Formula  System  Theory  Elevation of Ge relative to its starting height at an elapsed time of 9.99 fs [Å]  Elevation of Ge relative to its starting height at an elapsed time of 21.59 fs [Å]  Elevation of Ge relative to its starting height at an elapsed time of 34.85 fs [Å]  Elevation of Ge relative to its starting height at an elapsed time of 49.47 fs [Å]  Elevation of Ge relative to its starting height at an elapsed time of 65.48 fs [Å]  Elevation of Ge relative to its starting height at an elapsed time of 82.36 fs [Å]
Cl-terminated Ge(100)-(2×1) (one Cl per dimer atom)  recoil ejection of Ge from the surface, Ge kicked along the outward surface normal with 10.42 eV, bonded by 4 Ge-Ge bonds, 3.28 Å beneath the topmost atom, 1.28 nm² supercell, T = 0 K, single trajectory  r2SCAN molecular dynamics  0.51  1.05  1.57  2.08  2.57  3.05